Task: estimate the LDA result for antiperovskite Sc3InC (space group Pm-3m).
Answer: energy of formation -0.77 eV per atom

Task: estimate the PBEsol result for Mo2CGe (space group P-6m2).
Answer: energy of formation -0.07 eV per atom

Q: What does WC give for Cs2AgBiCl6 double perovskite (space group Fm-3m) (remark: doubtful: it includes the strain energy of another functional's geometry)?
A: The energy of formation is -1.38 eV per atom.

Q: What does PET-MAD-S 1.6 (machine-learned potential) give for TaWMo2 (space group Fm-3m)?
A: The energy of formation is -0.13 eV per atom.

Task: estimate the vdW-DF result for Ga2AlP2Sb (space group Cm).
Answer: energy of formation -0.41 eV per atom

Task: estimate the PBEsol+SOC result for ZrScN2 (space group Pmmn) (2:2 superlattice) (remark: doubtful: it includes the strain energy of another functional's geometry).
Answer: energy of formation -2.08 eV per atom

Task: estimate the r2SCAN result for GaBPSb (space group P3m1).
Answer: energy of formation -0.09 eV per atom

Q: What does PBE give for InB3P4 (space group P-43m)?
A: The energy of formation is 0.06 eV per atom.